tetragonal PrBi2O4I (space group P4/mmm, No. 123) was studied in HSE, where its highest spin moment of any atom equals 1.922 Bohr magnetons.